Computed values

According to HSE06, a substitutional N impurity in Ge (germanium) (at the measured lattice, charge 0, spin 1/2, about C3v symmetry, nucleus: Ge with 4 Ge at 2.45 to 2.47 Å, 6.35 Å from the atom with the most spin, mean of 6 alike) (remark: probably depends on the cell's size; sensitive to the k-mesh; the isotropic part lacks core polarization) has a germanium-73 hyperfine tensor eigenvalue closest to zero of -10.8 MHz, a ⁷³Ge hyperfine principal value A_2 (ordered by magnitude) of -11.0 MHz and a germanium-73 hyperfine interaction along the principal axis of strongest coupling of -11.9 MHz.
According to HSE06, a vacancy on the Si sublattice complexed with P on the Ge site in zincblende SiGe (an ordered alloy, charge -1, spin 1, about C3v symmetry, nucleus: Ge with 3 Si at 2.41 to 2.43 Å, with the most spin, mean of 3 alike) (remark: the ground state is unsure; the isotropic part lacks core polarization) has a germanium-73 hyperfine tensor eigenvalue closest to zero of -109 MHz, a ⁷³Ge hyperfine principal value A_2 (ordered by magnitude) of -109 MHz and a germanium-73 hyperfine interaction along the principal axis of strongest coupling of -129 MHz.
At the HSE06 level, a vacancy of Ge next to a vacancy of O in rutile GeO2 (P42/mnm) (charge -1, spin 1/2, about Cs symmetry, nucleus: Ge with 6 O at 1.87 to 1.90 Å, 1.9 Å from the atom with the most spin) (remark: the isotropic part lacks core polarization) shows a germanium-73 hyperfine tensor eigenvalue closest to zero of 11.3 MHz, a ⁷³Ge hyperfine principal value A_2 (ordered by magnitude) of 11.4 MHz and a germanium-73 hyperfine interaction along the principal axis of strongest coupling of 12.2 MHz.